tetragonal Ga4NAs2Sb (space group I-42m, no. 121) by TASK -> average electron effective mass 0.07 m₀
rhombohedral SrSc2HfO6 (space group R3, no. 146) by HISS (remark: without LO-TO splitting) -> ω_max(Γ) 703 1/cm
tetragonal Al2CS (space group P-4m2, no. 115) by r²SCAN -> elastic stiffness constant C13 83.13 GPa, elastic stiffness constant C33 201.3 GPa, elastic stiffness constant C44 92.36 GPa, νH 0.246, vL (polycrystal) 9.118 km s⁻¹, S-wave velocity of the polycrystalline material 5.289 km s⁻¹
orthorhombic magnesium orthovanadate (Mg3V2O8) (space group Cmce, no. 64), -1% (001) biaxial strain by GGA-PBEsol -> atomic volume 10.9 Å³/atom
trigonal CaMg7O8 (space group P3m1, no. 156) by GGA-PBEsol -> Debye temperature from elastic constants 482.4 K
rhombohedral Ca4N2HI (space group R-3m, no. 166) by r²SCAN -> lowest ω_opt(Γ) (< 0 if imaginary) 64.26 1/cm, mean electronic dielectric constant ε∞ 5.061, static refractive index n(0) averaged over directions 2.250, optical birefringence (extraordinary minus ordinary) -0.013
trigonal Cd2SnSSe2 (space group P3m1, no. 156) by HLE17 -> harmonic average of the effective mass of holes over crystal directions 0.813 m₀
tetragonal nickel(II) selenide (NiSe) (space group P42/mmc, no. 131) by HSE (remark: doubtful) -> calculated electronic band gap 0.38 eV
trigonal ordered Sn0.25Ge0.125Si0.625 (space group P3m1, no. 156) by GGA-PBEsol -> polycrystalline shear modulus in the Voigt-Reuss-Hill approximation 40.46 GPa, E_VRH 101.9 GPa, elastic stiffness constant C11 124.4 GPa, elastic stiffness constant C12 50.70 GPa, elastic stiffness constant C13 31.00 GPa, elastic stiffness constant C33 163.7 GPa
Cs3OI (space group Pm-3m) by HISS+SOC -> calculated minimum direct energy gap 2.086 eV, harmonic average of the effective mass of holes over crystal directions 0.964 m₀
orthorhombic ordered Ga0.5Al0.5Sb (space group Pmm2, no. 25) by GGA-PBEsol -> atomic volume 28.9 Å³/atom
KIBr2 (space group P63/mmc) by GGA-PBEsol -> formation enthalpy -1.09 eV atom⁻¹